DFT results

h-boron nitride, O incorporated on the N sublattice (ON), at the measured lattice, charge 0, spin 1/2, about Cs symmetry, nucleus: N with 3 B at 1.44 to 1.45 Å, 3.9 Å from the atom with the most spin, mean of 2 alike; PBEsol on HSE06 geometries; ¹⁴N isotropic hyperfine coupling constant 1.94 MHz; b(¹⁴N) in A∥ = a + 2b 0.20 MHz; ¹⁴N nuclear quadrupole coupling constant 0.18 MHz; net spin within the atom's Voronoi cell 0.005 electrons
beta-silicon nitride, Sn incorporated on the Si sublattice (SnSi), charge -1, spin 1/2, about Cs symmetry, nucleus: N with 2 Si at 1.68 Å and 1 Sn at 2.03 Å, 2.03 Å from the atom with the most spin; DD-PBE0 on HSE06 geometries (remark: this charge is never the stable one); ¹⁴N isotropic hyperfine coupling constant 55.4 MHz; b(¹⁴N) in A∥ = a + 2b 8.56 MHz; ¹⁴N nuclear quadrupole coupling constant -1.81 MHz; net spin within the atom's Voronoi cell 0.164 electrons
sinoite (disilicon dinitride oxide), P–H defect pair (P_Si–H_i), charge +1, spin 1/2, about C1 symmetry, nucleus: N with 3 Si at 1.71 to 1.74 Å, 2.54 Å from the atom with the most spin; r²SCAN on HSE06 geometries (remark: this charge is never the stable one; in a test radical the isotropic part was over 25% off the all-electron value); ¹⁴N isotropic hyperfine coupling constant 7.72 MHz; b(¹⁴N) in A∥ = a + 2b 2.34 MHz
aluminum nitride (AlN), N self-interstitial (N_i), charge +2, spin 1/2, about C1 symmetry, nucleus: N with 1 N at 1.19 Å and 1 Al at 1.93 Å, part of the defect and with the most spin; PBEsol on HSE06 geometries; ¹⁴N isotropic hyperfine coupling constant 12.0 MHz; b(¹⁴N) in A∥ = a + 2b 28.3 MHz; ¹⁴N nuclear quadrupole coupling constant 3.98 MHz; net spin within the atom's Voronoi cell 0.520 electrons
gallium nitride (GaN), N-on-Ga antisite defect (NGa), charge +3, spin 1/2, about Cs symmetry, nucleus: N with 3 N at 1.30 to 1.39 Å, part of the defect, 2.92 Å from the atom with the most spin; r²SCAN on HSE06 geometries (remark: in a test radical the isotropic part was over 25% off the all-electron value); ¹⁴N isotropic hyperfine coupling constant 2.13 MHz; b(¹⁴N) in A∥ = a + 2b 0.68 MHz